Within r²SCAN linear response, Monte Carlo, CoPd2 [Immm] (transition: Curie) is found to have a TC (linear response) of 883 K. Mn2Ni5Pd [I4/mmm] (transition: Curie) was studied in PBE linear response, Monte Carlo, where its TC (linear response) equals 729 K. LiFe4Al8 [I4/mmm] (transition: Curie) was studied in r²SCAN linear response, Monte Carlo, where its TC (linear response) equals 461 K. Within r²SCAN linear response, Monte Carlo, Heusler Co2HfSn [Fm-3m] (transition: Curie) is found to have a TC (linear response) of 624 K. Experimentally, it has a Curie temperature of 394 K (L2_1). Within r²SCAN linear response, Monte Carlo, YFe2Co3 [P6/mmm] (transition: Curie) is found to have a TC (linear response) of 1912 K. Within r²SCAN linear response, Monte Carlo, MnFeGaO4 [Imma] (transition: Curie) is found to have a TC (linear response) of 666 K. In experiments on MnFeGaO4 (spinel, Fd-3m), the Curie temperature is 223 K. Ba2CrRuO6 [R-3m] (transition: Curie) was studied in r²SCAN linear response, Monte Carlo, where its TC (linear response) equals 531 K. Fe4NiP [P-3m1] (transition: Curie) was studied in r²SCAN linear response, Monte Carlo, where its TC (linear response) equals 1307 K. Fe2IrSi [P4/nmm] (transition: Curie) was studied in PBE linear response, Monte Carlo, where its TC (linear response) equals 1121 K. Within PBE linear response, Monte Carlo, Fe2Co4AlAs [P4/mmm] (transition: Curie) is found to have a TC (linear response) of 1089 K. Within r²SCAN+U linear response, Monte Carlo, Cr2VO6 [Pna21] (transition: Curie) is found to have a TC (linear response) of 401 K. Within r²SCAN linear response, Monte Carlo, Mn2FeCrO6 [R3] (transition: Curie) is found to have a TC (linear response) of 623 K. RbCoCrF6 [F-43m] (transition: Curie) was studied in r²SCAN linear response, Monte Carlo, where its TC (linear response) equals 104 K. Ac2VTcO6 [R-3] (transition: Curie) was studied in r²SCAN linear response, Monte Carlo, where its TC (linear response) equals 730 K. Within r²SCAN linear response, Monte Carlo, K2NiF4-type Sr2FeO4 (transition: Curie) is found to have a TC (linear response) of 452 K. Within PBE linear response, Monte Carlo, MnNi4Al [Cmcm] (transition: Curie) is found to have a TC (linear response) of 565 K.